Simulation summary

* β-Al2Te3 [P21/c, #14]: r²SCAN+rVV10 volume 33.2 Å³/atom